Calculated properties

Within r²SCAN, Sr6CaBi2F10(103) surface [I4/mmm] is found to have a workfunction of 2.25 eV.